When SiN adsorbed on Ru(10-15) is calculated with rev-vdW-DF2, the adsorbate net charge from Bader charge analysis is -0.24 e, the ΔΦ upon adsorption (1 adsorbate per 1.35 nm²) is 0.09 eV and the largest harmonic frequency of the adsorbed species is 725 cm⁻¹.
When the reaction Co(CO)4* → Co(CO)3* + CO* on Si-terminated CoSi2(111) precovered with 16.1 Si per nm² (1.12 nm² cell) is calculated with harmonic transition-state theory on r2SCAN+rVV10//rev-vdW-DF2 (remark: the same calculation in rev-vdW-DF2 missed its lab check on clean surfaces' barriers; the barrier may be too high, as the path starts above the reactants' lowest state), the log10 k<sub>fwd</sub> (s⁻¹) at 200 °C is 4.9, the log10 k<sub>fwd</sub> (s⁻¹) at 300 °C is 6.2, the log10 k<sub>fwd</sub> (s⁻¹) at 400 °C is 7.2, the log10 of the reverse rate coefficient in s⁻¹ per surface site at 300 °C, for unit coverages of the reacting species is 10.6 and the log10 of the reactive sticking coefficient at 300 °C is 0.0.
We ran DD-PBE0 on HSE06 geometries on a nearest-neighbor F<sub>i</sub>–F<sub>i</sub> pair in α-quartz silica (charge -1, spin 1/2, about C1 symmetry, nucleus: Si with 4 O at 1.60 to 1.63 Å, 3.44 Å from the atom with the most spin) (remark: this charge is never the stable one; HSE06, which gave the structure, may spread the hole too far; the isotropic part lacks core polarization) and found that its isotropic hyperfine interaction with the ²⁹Si nucleus is 12.8 MHz and its anisotropic part b of the silicon-29 hyperfine interaction (where A∥ = a + 2b) is -0.88 MHz.
We ran RPBE on S substituting for W at the coincidence interface of tetragonal WSi2(110) with Ti-terminated TiN(111) (one solute atom per 0.71 nm², matched at 4:9 surface cells, rotated by 0.2°, TiN strained by 1.2% and 0.4%) (remark: not checked against measurements; an idealized interface, with no sites tried inside the TiN; the solute relaxes over 1 Å off that site) and found that its segregation energy at the most stable site, relative to a substitutional site in bulk WSi<sub>2</sub> (negative = favorable segregation) is -3.04 eV.
When a free-standing [100] nanowire (d = 0.48 nm) of titanium nitride (Fm-3m, No. 225) (wire stoichiometry Ti<sub>4</sub>N<sub>4</sub>, 8 atoms in the 1D unit cell) is calculated with RPBE on rescaled r2SCAN geometries (remark: this method missed its lab check on elements' work functions), the WF is 2.61 eV.
When the reaction Al(CH3)3* → Al(CH3)2* + CH3* on Al/Ni-terminated NiAl(110) precovered with 5.3 CH3 per nm² (0.94 nm² cell) is calculated with optB88-vdW//rev-vdW-DF2 (remark: the same calculation in rev-vdW-DF2 missed its lab check on clean surfaces' barriers; the saddle has no imaginary mode on a rigid slab), the E<sub>TS</sub> − E<sub>IS</sub>, with the adsorbed reactant as initial state is 0.18 eV, the saddle-point energy with respect to the gaseous reactant is -0.83 eV and the ΔE<sub>a</sub>,app (covered − clean), with gas-phase reference states is -0.11 eV.
We ran non-spin-polarized r2SCAN+rVV10//rev-vdW-DF2 on the surface reaction CHCHO_ads → HCO_ads + CH_ads over Mo(111) (remark: the same calculation in rev-vdW-DF2 missed its lab check; these minima needn't be the lowest) and found that its forward energy barrier measured from the nearest reactant-side minimum along the reaction path is 0.519 eV and its reverse activation barrier from the local minimum immediately after the transition state is 0.402 eV.
We ran PBE0-D3(BJ)//ωB97X-D3(BJ) on electron-impact cracking of RuBr(CO)<sub>4</sub> gas to Ru(CO)<sub>4</sub>⁺ + Br + 2e⁻ (remark: not checked against measurements) and found that its thermochemical threshold E<sub>th</sub>(0 K) is 9.90 eV.
When a nearest-neighbor O<sub>i</sub>–O<sub>i</sub> pair in hafnium oxide (Pca2<sub>1</sub>, No. 29) (most stable configuration of each charge state) is calculated with DFT (r2SCAN) (remark: not checked against measurements), the lowest eigenvalue of the elastic dipole tensor in charge state -2, with the Fermi level at the VBM (positive for lattice expansion) is 6.4 eV, the elastic dipole P<sub>mid</sub> (intermediate eigenvalue, positive for outward expansion of the crystal), charge -2, E<sub>F</sub> = VBM is 19.9 eV and the P<sub>1</sub> in the -2 charge state for E<sub>F</sub> = E<sub>v</sub> (elastic dipole principal values ordered P<sub>1</sub> ≥ P<sub>2</sub> ≥ P<sub>3</sub>, positive for dilatation of the crystal) is 33.6 eV.
When the reaction CH3* → CH2* + H* (decomposition of an adsorbed fragment; the group's H moves to a surface N atom that is three or more bonds from its site, and its C atom bonds to a surface Ga atom that is two bonds from its site) at two bonded surface atoms (Ga-CH3 and N-H) on otherwise bare GaN(10-10) (A = 1.32 nm² per surface cell) is calculated with HSE06-D3(BJ)//r2SCAN+rVV10 (remark: not checked against measurements), the energy change of the reaction is 0.17 eV.
When C on O's site next to C on O's site in HfZrO4 (Pc) (polar orthorhombic phase, Hf and Zr in alternate (001) planes, charge 0, on the O site with 2 Hf at 2.12 to 2.24 Å and 2 Zr at 2.15 to 2.26 Å and the O site with 2 Hf at 2.13 to 2.25 Å and 2 Zr at 2.13 to 2.26 Å, atom: C with 1 C at 1.36 Å, 2 Zr at 2.18 to 2.21 Å and 2 Hf at 2.32 to 2.58 Å, part of the defect) is calculated with HSE06 ΔSCF on r2SCAN geometries (remark: such values missed their lab check), the C 1s core-level binding energy shift relative to substitutional C on the O site in charge state -2 is 2.61 eV.
We ran r2SCAN on r2SCAN+rVV10 geometries on an N atom (in AlClH2N; bonded to 2 H and Al; accepting 2 H bonds from N, donating an H bond to N) of the adsorbed product of the step N-AlMeCl* + NH3 → N-AlCl(NH2)* + CH4 (earlier: AlMe2Cl monomer binds at N-H and loses Me as CH4) on AlN(10-10), with one NH2 on each top Al and one H on each top N (coverage 1.08 per nm²) (remark: the product may have lower forms) and found that its initial-state Bader charge of N (no core hole) is -1.63 e, its q<sub>Bader</sub>(N) with the core hole (hole charge included) is -1.41 e and its increase in the adsorbate's Bader electron population with the core hole (an overestimate of the charge transfer) is 0.20.
We ran harmonic transition-state theory on r2SCAN+rVV10//rev-vdW-DF2 on the reaction Ni(CH2CHCH2)(Cp)* + H* → Ni(Cp)* + CH3CHCH2* on Ni(111) (remark: the same calculation in rev-vdW-DF2 missed its lab check on barriers; the path may rise further; a much lower path may exist; only an estimate, as no saddle converged) and found that its log10 of the forward rate constant in s⁻¹ at 200 °C, per site at unit coverages is 0.2, its log10 of the forward rate constant in s⁻¹ at 300 °C, per site at unit coverages is 2.3, its log10 of the forward rate constant in s⁻¹ at 400 °C, per site at unit coverages is 3.8 and its log10 of the reverse rate coefficient in s⁻¹ per surface site at 300 °C, for unit coverages of the reacting species is -8.9.
When the gas-phase dissociative electron attachment e⁻ + HfPh(OMe)3 → Hf(OMe)3⁻ + Ph is calculated with PBE0-D3(BJ)//ωB97X-D3(BJ) (remark: not checked against measurements), the thermochemical threshold E<sub>th</sub>(0 K) is 3.43 eV.
When the gas-phase dissociation ZrCl2(OtBu) → ZrCl2 + OtBu is calculated with PBE0-D3(BJ)//ωB97X-D3(BJ) (remark: not checked against measurements), the D_0 is 5.25 eV.
We ran rev-vdW-DF2 on adsorbed TiBr<sub>4</sub> on the distorted bare c-TaN(100) surface (adsorbed as the whole molecule, 0.65 per square nanometre) (remark: the thin slab distorts; the surface is metastable, as it has a lower form) and found that its shortest Ti_ads–N_surf bond distance is 2.01 Å.
When the reactant complex of the gas-phase protolysis Cu(iPr-amd) + HCl → CuCl + HiPr-amd (singlet; HiPr-amd: N,N'-diisopropylacetamidine, iPr-amd: N,N'-diisopropylacetamidinate) is calculated with PBE0-D3(BJ)//ωB97X-D3(BJ) (remark: not checked against measurements), the ΔH(298 K) relative to separated reactants is -61.7 kJ mol⁻¹.
We ran RPBE on rescaled r2SCAN geometries on a neutral W vacancy in W2C (P-31m) (removed W referred to the pure element) (remark: not checked against measurements) and found that its energy of formation is 1.4 eV.
We ran DFT (r2SCAN) on a Zn atom (bonded to 4 O; 3.11 Å from the defect) at an O vacancy (charge 0; the missing O was bonded to 1 In, 1 Ga and 1 Zn; nearest metals Ga at 1.6 Å, In at 1.8 Å, Zn at 1.9 Å, Zn at 3.1 Å and Zn at 3.1 Å) in amorphous InGaZnO4 of low density (5.53 g/cm³) (remark: not checked against measurements; a learned potential made the glass; includes a lasting rearrangement of the glass; with the core hole its sign may differ) and found that its initial-state Zn 1s core-level binding energy shift relative to the Zn average in the defect-free film is 0.01 eV and its Zn 1s binding energy shift in the initial-state approximation, relative to the same atom without the defect is -0.28 eV.
We ran HISS on vacant O site near the boundary between non-crystalline HfO<sub>2</sub> and non-crystalline In<sub>3</sub>GaZn<sub>2</sub>O<sub>8</sub> (interface 2, depth 2.8 Å into a-In<sub>3</sub>GaZn<sub>2</sub>O<sub>8</sub>, CN(In) = 3, CN(Zn) = 1, Fermi energy at the a-In<sub>3</sub>GaZn<sub>2</sub>O<sub>8</sub> VBM, molecular O<sub>2</sub> as reference) (remark: one site in one model; not checked against measurements) and found that its ΔE<sub>f</sub>, charge state +1 is 1.66 eV and its ΔE<sub>f</sub>, charge state 0 is 4.37 eV.
When the etch reaction AlF3(s) + 3 HI(g) → AlI3(g) + 3 HF(g) of solid AlF<sub>3</sub> (R-3c) is calculated with RPBE//r2SCAN+rVV10 (remark: only r2SCAN+rVV10 has a lab check's verdict), the overall energy of reaction per atom etched is 2.64 eV.
We ran r2SCAN+rVV10 on Mg-doped tetragonal (P42/nmc) Hf<sub>0.5</sub>Zr<sub>0.5</sub>O<sub>2</sub> with Mg on 3.12% of cation sites and compensating vacancies on 1.56% of O sites (lattice-matched to the polar phase's (001) plane under 0% biaxial strain, own minimum-energy orientation, cation disorder from a single Zr<sub>16</sub>Hf<sub>15</sub>MgO<sub>63</sub> SQS) (remark: not checked against measurements) and found that its min(a<sub>pc</sub>, b<sub>pc</sub>, c<sub>pc</sub>) is 5.038 Å, its median of the three pseudocubic lattice parameters is 5.065 Å and its longest pseudocubic lattice constant is 5.241 Å.
When the reaction P(SiH3)3(g) + Cl* → P(SiH3)2* + SiH3Cl(g) (exchange with a surface group; the two bonds swap partners) at a surface Si atom on chlorine-passivated silicon (111) surface (in-plane supercell area of 1.15 nm²) is calculated with r2SCAN+rVV10 (remark: not checked against measurements), the adsorption energy E<sub>ads</sub> of the reactant (negative = exothermic) is -0.33 eV, the reaction energy from separated reactants to separated products is 0.59 eV, the ΔE (separated reactants → adsorbed products, before desorption) is 0.33 eV and the energy change on desorption of the product molecule (adsorbed → gas) is 0.25 eV.
When an adsorbed niobium atom on the Al-terminated (001) facet of Al<sub>3</sub>Nb in the D0_22 phase (unreconstructed surface, lowest-energy termination) is calculated with RPBE + transition-state theory with r2SCAN vibrations (remark: the same calculation in r2SCAN missed its lab check on pure metals' adatoms; its lowest form is Nb on Al's site plus Al adatom; uses lower magnetic states in which it wasn't relaxed; this ideal face wouldn't be stable in equilibrium), the log10 D<sub>defect</sub> (cm²/s) at 300 °C is -22.7, the lg(δD) for surface mass transport, δD in cm³/s, T = 100 °C, stoichiometric crystal is -54.6, the lg(δD) for surface mass transport, δD in cm³/s, T = 300 °C, stoichiometric crystal is -39.5 and the lg(δD) for surface mass transport, δD in cm³/s, T = 400 °C, stoichiometric crystal is -35.3.